Computed values

Within HSE06-D3(BJ)//r2SCAN+rVV10, the etch step (*Si)2(*SiH)SiH + H2O(g) → (*Si)(*SiH)SiH(OH) + *SiH (H2O breaking the Si-Si back bond) on Si(100)-(2×1):H with one H on each dimer atom (1.18 nm² cell) (remark: not checked against measurements) is found to have an adsorption energy of the reactant in the initial state, negative when bound of -0.22 eV and an energy of reaction, separated reactants to product of 0.07 eV. The etch step (*O)3SiBr + HF(g) → (*O)3SiF + HBr(g) (HF replacing Br) on α-cristobalite SiO2(101) surface with 4.9 single silanols/nm² (1.63 nm² cell) was studied in rev-vdW-DF2//r2SCAN+rVV10 (remark: not checked against measurements), where its energy of adsorption before reaction (negative = favourable) equals -0.51 eV, its ΔE (separated reactants → separated products) equals -0.51 eV, its ΔE_rxn from isolated reactants to adsorbed products (before desorption) equals -0.79 eV and its desorption energy of the gas-phase product equals 0.28 eV.